First-principles data

Crystal & Functional & Remark & Rate constant k$_{hop}$(25 °C) per path, easiest direction [s⁻¹] & Rate constant k$_{hop}$(100 °C) per path, easiest direction [s⁻¹] & Rate constant k$_{hop}$(250 °C) per path, easiest direction [s⁻¹] & Rate constant k$_{hop}$(400 °C) per path, easiest direction [s⁻¹] \\
\hline
single Ru adatom on Ga-substituted Mo(110) (Ga in 1/4 of the top layer) & transition-state theory on r2SCAN+rVV10 & not checked against measurements; the added element's arrangement is assumed & 6e-05 & 0.12 & 680 & 82000 \\
single Mo adatom on Pb-substituted Ru(0001) (Pb in 1/4 of the top layer) & transition-state theory on PBEsol & not checked against measurements; the adatom is metastable, as it's lower once it enters or rearranges the surface; the added element's arrangement is assumed & 1.8e-18 & 2.2e-12 & 2e-05 & 0.14 \\
homoepitaxial Cu adatom on Cu(111) under 1.5% biaxial compressive strain & transition-state theory on r2SCAN+rVV10 & not checked against measurements; only a scale, as the barrier is under 3 kT & 2.7e+11 & 4e+11 & 6.3e+11 & 8.1e+11 \\
individual Ir adatom on W(110) at +3% (tensile) in-plane biaxial strain & transition-state theory on RPBE with r2SCAN+rVV10's prefactor & not checked against measurements & 0.051 & 23 & 23000 & 1.1e+06 \\